crystal, case, functional, remark, result
a-In–Ga–Zn–O with cation ratio In:Ga:Zn = 2:3:1, "O atom (neighbours Ga at 1.85 Å (which has 3 O), Ga at 1.92 Å (5 O), In at 2.30 Å (5 O); 2.5 Å from the defect) at an O vacancy with one H 2.3 Å away (charge 0; as H on metal; the missing O was bonded to 2 In and 1 Ga; the metals nearest to the vacant site are Ga at 1.7 Å, In at 1.8 Å, In at 2.5 Å, Ga at 2.9 Å and Zn at 3.1 Å)", r2SCAN, a learned potential made the glass; this form is never the stable one in HSE06, net s spin on the atom (in its PAW sphere) 0.004 electrons; net p spin on the atom (in its PAW sphere) 0.032 electrons
amorphous InGaZnO4 of low density (5.53 g/cm³), "O atom (neighbours Zn at 1.88 Å (which has 4 O), In at 2.07 Å (4 O), In at 2.18 Å (5 O); 3.01 Å from the defect) at an O vacancy with one H 2.6 Å away (charge 0; as H on metal; the missing O was bonded to 4 In; the metals nearest to the vacant site are In at 2.1 Å, In at 2.2 Å, In at 2.6 Å, In at 2.7 Å and Ga at 3.6 Å)", LAK on r2SCAN geometries, a learned potential made the glass; this form is never the stable one in HSE06, net s spin on the atom (in its PAW sphere) 0.003 electrons; net p spin on the atom (in its PAW sphere) 0.057 electrons
a-In–Ga–Zn–O with cation ratio In:Ga:Zn = 1:1:2, "O atom (neighbours Zn at 1.99 Å (which has 5 O), In at 2.15 Å (6 O), In at 2.16 Å (5 O); 3.19 Å from the defect) at an O vacancy with one H 3.6 Å away (charge 0; as H on metal; the missing O was bonded to 1 In, 1 Ga and 2 Zn; the metals nearest to the vacant site are In at 2.0 Å, In at 2.0 Å, Zn at 2.1 Å, Ga at 2.6 Å and Zn at 3.3 Å)", LAK on r2SCAN geometries, a learned potential made the glass; it may ionize in a larger cell; this form is never the stable one in HSE06, net s spin on the atom (in its PAW sphere) 0.005 electrons; net p spin on the atom (in its PAW sphere) 0.040 electrons
amorphous In-Zn mixed oxide with a molar In-to-Zn ratio of 1:2, "In atom (neighbours O at 2.07, 2.08, 2.10 and 2.13 Å; nearest metal Zn at 3.12 Å; 2.37 Å from the defect) at an O vacancy with one H 2.4 Å away (charge 0; as H on metal; the missing O was bonded to 2 In and 1 Zn; the metals nearest to the vacant site are In at 1.8 Å, Zn at 1.8 Å, In at 2.4 Å, In at 3.1 Å and Zn at 3.7 Å)", LAK on r2SCAN geometries, a learned potential made the glass; this form is never the stable one in HSE06, net s spin on the atom (in its PAW sphere) 0.001 electrons; net p spin on the atom (in its PAW sphere) -0.001 electrons; net d spin on the atom (in its PAW sphere) 0.002 electrons